Simulation summary

When S trapped at a vacancy of Ru in RuO2 [P42/mnm] (S next to 3 O, including the vacancy's formation, S taken from S2 gas, removed Ru referred to the pure element) is calculated with r2SCAN meta-GGA (remark: not checked against measurements; run without spin, though r2SCAN would give the crystal moments), the E$_{sol}$ (no ZPE) is 2.09 eV and the solution energy E$_{sol}$ including zero-point energy is 2.16 eV.
When interstitially incorporated Mg in amorphous ZrSiO$_{4}$ (charge +2, Fermi level at the gap centre, ⟨lowest-energy site⟩ averaged over the simulation cells) is calculated with r2SCAN meta-GGA (remark: not checked against measurements; a learned potential made the glass), the solution energy relative to bulk Mg is -3.71 eV and the solution energy relative to an isolated Mg atom is -5.42 eV.
We ran r2SCAN meta-GGA on Mn on Ir's site in IrSi [Pnma] (remark: not checked against measurements) and found that its dissolution energy of Mn with elemental bulk Mn and Ir as reference states is 0.40 eV.
When one O atom captured by the Si monovacancy in cubic cobalt disilicide (CoSi$_{2}$) [Fm$\bar{3}$m] (vacancy creation plus O insertion beside 1 Si and 2 Co, H$_{2}$O dissociating to supply O and give off H$_{2}$, removed Si at the pure element's chemical potential) is calculated with r2SCAN meta-GGA (remark: not checked against measurements), the E$_{sol}$ (no ZPE) is 3.37 eV and the solution energy E$_{sol}$ including zero-point energy is 3.15 eV.
When one H2O molecule in non-crystalline Nb$_{2}$O$_{5}$ (energetically preferred site in one glass model, centered 2.54 Å from the nearest atom of the unperturbed network, closest approach H–O at 1.55 Å) is calculated with r2SCAN on r2SCAN+rVV10 geometries (remark: not checked against measurements; a learned potential made the glass; for the intact gas, which may also react with the glass), the solution energy (relative to the free gas, negative if bound) is -1.30 eV.
We ran optB86b-vdW on r2SCAN geometries on a La dopant on a Ta site in trigonal ditantalum nitride (Ta$_{2}$N) [P$\bar{3}$1m] (element-rich limits at μ$_{i}$ = μ$_{i}$(pure element) or where a vacancy formation energy reaches zero, other compounds neglected) (remark: not checked against measurements) and found that its solution energy of La under Ta-rich conditions, relative to bulk La is 2.87 eV and its solution energy of La under N-rich conditions, relative to bulk La is 1.32 eV.
When one N atom captured by the Al monovacancy in hexagonal vanadium aluminum carbide (V$_{2}$AlC) [P6$_{3}$/mmc] (vacancy creation plus N insertion beside 2 Al and 2 V, NH$_{3}$ dissociating to supply N and give off H$_{2}$, removed Al at the pure element's chemical potential) is calculated with RPBE on rescaled r2SCAN geometries (remark: not checked against measurements), the E$_{sol}$ (no ZPE) is 3.04 eV and the ZPE-corrected solution energy (ZPE from r2SCAN) is 2.62 eV.
We ran PBEsol on r2SCAN geometries on Y at a substitutional site in hexagonal zirconium (Zr) [P6$_{3}$/mmc] (remark: not checked against measurements) and found that its solution energy of Y relative to bulk Y is 0.25 eV.